Simulation summary

- bare molybdenum(110), reaction MoO2Cl2 → MoOCl2* + O* at a full inhibitor layer of hexafluoroacetylacetone (enol) (bound by Hhfac → C5HO2F6* + ½ H2; 2.6 per nm²), 1.54 nm² cell, gas at 10 Pa: transition-state theory on optB88-vdW//r2SCAN+rVV10 (remark: not checked against measurements; from a constrained structure, not a true saddle; other bonds change too; the inhibitors move aside, over an unknown barrier; the rate leaves out the wait in a deeper state, so may be far too fast; the top may be a constrained point on the way into the layer; with estimated vibrations) lg(k/s⁻¹) for the reaction starting from the adsorbed state, 400 °C 3.3
- bare Cu(111), reaction Hf(NMe2)4 → Hf(NMe2)3* + NMe2* (Hf(NMe2)4 = tetrakis(dimethylamido)hafnium) at a full inhibitor layer of 1-octanethiol (bound by OctSH → C8H17S* + ½ H2; 6.1 per nm²), less one molecule per cell,, 1.48 nm² cell, gas at 10 Pa: transition-state theory on optB88-vdW//r2SCAN+rVV10 (remark: not checked against measurements; a surface atom is drawn up, over an unknown barrier; from a constrained structure, not a true saddle; the inhibitors move aside, over an unknown barrier; with estimated vibrations) lg(k/s⁻¹) for the reaction starting from the adsorbed state, 250 °C -57.5
- Si(100)-(2×1):H with one H per dimer atom, reaction Si-H* + MoO2Br2 → Si-(MoO2Br2·H)*, 1.18 nm² cell, gas at 10 Pa: transition-state theory on rev-vdW-DF2//r2SCAN+rVV10 (remark: this method missed its lab check on sticking probabilities; with estimated vibrations) lg(k/s⁻¹) for the reaction starting from the adsorbed state, 250 °C 5.6
- bare tungsten(110), reaction HfI4 → HfI3* + I* at a full inhibitor layer of acetylacetone (enol) (bound by Hacac → C5H7O2* + ½ H2; 2.7 per nm²), 1.48 nm² cell, gas at 10 Pa: transition-state theory on rev-vdW-DF2//r2SCAN+rVV10 (remark: not checked against measurements; from a constrained structure, not a true saddle; with estimated vibrations) lg(k/s⁻¹) for the reaction starting from the adsorbed state, 250 °C -4.1
- amorphous Si3N4 with 4.3 NH2 and 4.3 NH per 100 Å² of surface, reaction Mo(MeCp)(CO)2(NO) → Mo(MeCp)(CO)(NO)* + CO (Mo(MeCp)(CO)2(NO) = dicarbonyl(methylcyclopentadienyl)(nitrosyl)molybdenum) at a full inhibitor layer of acetylacetone (enol) (bound by Hacac + NH2* → C5H7O2* + NH3; 3.4 per nm²), 1.16 nm² cell, gas at 10 Pa: transition-state theory on HSE06-D3(BJ)//r2SCAN+rVV10 (remark: not checked against measurements; from a constrained structure, not a true saddle; its edge-sharing tetrahedra may be unusually reactive; one patch of a glass that a learned potential made; the slab has a lower form; with estimated vibrations) lg(k/s⁻¹) for the reaction starting from the adsorbed state, 250 °C -34.2
- a-Al2O3 with a surface OH coverage of 7.2 per nm², reaction O-H* + MoOF4 → O-MoOF3* + HF at a full inhibitor layer of aniline (bound by aniline + OH* → C6H6N* + H2O; 4.5 per nm²), less one molecule per cell,, 1.11 nm² cell, gas at 10 Pa: transition-state theory on optB88-vdW//r2SCAN+rVV10 (remark: not checked against measurements; a higher saddle may lie on the way; one patch of a glass that a learned potential made; the slab has a lower form; with estimated vibrations) lg(k/s⁻¹) for the reaction starting from the adsorbed state, 400 °C 1.8
- a-HfO2 with a surface OH coverage of 6.7 per nm², reaction O-H* + HfCpCl3 → O-HfCl3* + CpH (HfCpCl3 = trichloro(cyclopentadienyl)hafnium) at a full inhibitor layer of bis(dimethylamino)dimethylsilane (bound by SiMe2(NMe2)2 + H* → SiC4H12N* + C2H7N; 1.7 per nm²), 1.19 nm² cell, gas at 10 Pa: transition-state theory on HSE06-D3(BJ)//r2SCAN+rVV10 (remark: not checked against measurements; one patch of a glass that a learned potential made; with estimated vibrations) lg(k/s⁻¹) for the reaction starting from the adsorbed state, 250 °C 0.0
- amorphous SiO2 with 4.1 OH per nm², reaction O-H* + SiH3(NSi2H6) → O-SiH2(NSi2H6)* + H2, 1.45 nm² cell, gas at 10 Pa: transition-state theory on ωB97M-V//r2SCAN+rVV10 (remark: r2SCAN+rVV10 missed its lab check on sticking probabilities; one patch of a glass that a learned potential made; the slab has a lower form; with estimated vibrations) lg(k/s⁻¹) for the reaction starting from the adsorbed state, 250 °C -4.3
- bare ruthenium(0001), reaction CoCp(CO)2 → CoCp(CO)2* (between the inhibitors; CoCp(CO)2 = dicarbonyl(cyclopentadienyl)cobalt) at a full inhibitor layer of bis(dimethylamino)dimethylsilane (bound by SiMe2(NMe2)2 → SiC6H17N2* + ½ H2; 1.9 per nm²), 1.57 nm² cell, gas at 10 Pa: transition-state theory on rev-vdW-DF2//r2SCAN+rVV10 (remark: not checked against measurements; from a constrained structure, not a true saddle; the inhibitors move aside, over an unknown barrier; the top may be a constrained point on the way into the layer; with estimated vibrations) lg(k/s⁻¹) for the reaction starting from the adsorbed state, 250 °C 8.2
- amorphous TiO2 with 4.1 OH per nm², reaction O-[C4H12NSi]* + Hf(NMe2)4 → O-Hf(NMe2)3* + [C4H12NSi]NMe2* (Hf(NMe2)4 = tetrakis(dimethylamido)hafnium) at a full inhibitor layer of bis(dimethylamino)dimethylsilane (bound by SiMe2(NMe2)2 + H* → SiC4H12N* + C2H7N; 2.0 per nm²), 1.46 nm² cell, gas at 10 Pa: transition-state theory on rev-vdW-DF2//r2SCAN+rVV10 (remark: not checked against measurements; from a constrained structure, not a true saddle; one patch of a glass that a learned potential made; the true top may be higher; with estimated vibrations) lg(k/s⁻¹) for the reaction starting from the adsorbed state, 250 °C -2.0
- NH2/OH/NH-terminated amorphous Si2N2O (1.7, 3.4 and 3.4 groups/nm², respectively), reaction MoF6 → MoF5* + F* (opening one of the surface's Si-N bonds), 1.18 nm² cell, gas at 10 Pa: transition-state theory on rev-vdW-DF2//r2SCAN+rVV10 (remark: this method missed its lab check on sticking probabilities; a higher saddle may lie on the way; includes a surface proton's move; its edge-sharing tetrahedra may be unusually reactive; one patch of a glass that a learned potential made; the slab has a lower form; with estimated vibrations) lg(k/s⁻¹) for the reaction starting from the adsorbed state, 250 °C -1.1
- bare TiN(100), reaction Ru(chd)(CO)3 → Ru(chd)(CO)2* + CO* (Ru(chd)(CO)3 = tricarbonyl(1,3-cyclohexadiene)ruthenium) at a full inhibitor layer of butanal (bound by butanal → C4H7O* + ½ H2; 5.6 per nm²), less one molecule per cell,, 1.78 nm² cell, gas at 10 Pa: transition-state theory on rev-vdW-DF2//r2SCAN+rVV10 (remark: not checked against measurements; its electronic state is in doubt; with estimated vibrations) lg(k/s⁻¹) for the reaction starting from the adsorbed state, 250 °C -8.5
- hydroxylated (-111) surface of monoclinic ZrO2, with 4.5 bridging OH groups per nm², reaction [C5H13O2Si]* + HfCl4 → Cl* + [C5H13O2Si]HfCl3* at a full inhibitor layer of trimethoxy(propyl)silane (bound by Si(nPr)(OMe)3 + H* → SiC5H13O2* + CH4O; 2.3 per nm²), 1.33 nm² cell, gas at 10 Pa: transition-state theory on HSE06-D3(BJ)//r2SCAN+rVV10 (remark: not checked against measurements; from a constrained structure, not a true saddle; the constraint may raise the top; with estimated vibrations) lg(k/s⁻¹) for the reaction starting from the adsorbed state, 250 °C 1.7
- a-Ta2O5 with a surface OH coverage of 4.7 per nm², reaction C3H9Si* + H2O → C3H10OSi + H* at a full inhibitor layer of (dimethylamino)trimethylsilane (bound by SiMe3(NMe2) + H* → SiC3H9* + C2H7N; 3.9 per nm²), 1.27 nm² cell, gas at 10 Pa: transition-state theory on optB88-vdW//r2SCAN+rVV10 (remark: r2SCAN+rVV10 missed its lab check on layers' densities and losses; a higher saddle may lie on the way; one patch of a glass that a learned potential made; the slab has a lower form; with estimated vibrations) lg(k/s⁻¹) for the reaction starting from the adsorbed state, 250 °C -3.2
- wurtzite-type CoO(0001) surface with a bridging OH coverage of 5.7 nm⁻² (model of the native oxide of Co), reaction Ru(tmm)(CO)3 → C7H5O3Ru* + H* (by C-H scission, and then H2O leaves to the gas; Ru(tmm)(CO)3 = tricarbonyl(trimethylenemethane)ruthenium) at a full inhibitor layer of acetic acid (bound by AcOH + OH* → C2H3O2* + H2O; 5.7 per nm²), less one molecule per cell,, 1.40 nm² cell, gas at 10 Pa: transition-state theory on optB88-vdW//r2SCAN+rVV10 (remark: not checked against measurements; from a constrained structure, not a true saddle; the highest top is that of the by-product's leaving; the true top may be higher; this method nearly closes the oxide's gap; with estimated vibrations) lg(k/s⁻¹) for the reaction starting from the adsorbed state, 250 °C -4.8
- bare Co(0001), reaction Hf(NMe2)4 → Hf(NMe2)3* + NMe2* (Hf(NMe2)4 = tetrakis(dimethylamido)hafnium) at a full inhibitor layer of ethanol (bound by EtOH → C2H5O* + ½ H2; 5.4 per nm²), less one molecule per cell,, 1.47 nm² cell, gas at 10 Pa: transition-state theory on rev-vdW-DF2//r2SCAN+rVV10 (remark: not checked against measurements; an unconfirmed saddle; the reference layer relaxed to a lower form; with estimated vibrations) lg(k/s⁻¹) for the reaction starting from the adsorbed state, 250 °C -12.6
- amorphous WO3 with 4.1 × 10¹⁴ OH/cm² (model of W native oxide), reaction MoO2Cl2 → MoO2Cl* + Cl*, 1.46 nm² cell, gas at 10 Pa: transition-state theory on optB88-vdW//r2SCAN+rVV10 (remark: r2SCAN+rVV10 missed its lab check on sticking probabilities; one patch of a glass that a learned potential made; the saddle may be that of another motion; with estimated vibrations) lg(k/s⁻¹) for the reaction starting from the adsorbed state, 250 °C 10.2